{"compound": "chalcopyrite ZnSiAs2", "space_group": "I-42d", "system": "carriers: holes", "method": "HSE06 with spin-orbit coupling where it matters, averaged at 300 K, over all directions", "⟨mh*⟩ (HSE06) [m_e]": 0.36}
{"compound": "MoSiN4", "space_group": "P-6m2", "method": "HSE06 with spin-orbit coupling where it matters, averaged at 300 K, over all directions", "⟨mh*⟩ (HSE06) [m_e]": 0.52}
{"compound": "Mg2HgTe3", "space_group": "I-4m2", "method": "HSE06 with spin-orbit coupling where it matters, averaged at 300 K, over all directions", "⟨mh*⟩ (HSE06) [m_e]": 0.71}
{"compound": "Zr4TeS11", "space_group": "Pm", "system": "carriers: holes", "method": "HSE06 with spin-orbit coupling where it matters, averaged at 300 K, over all directions", "⟨mh*⟩ (HSE06) [m_e]": 0.53}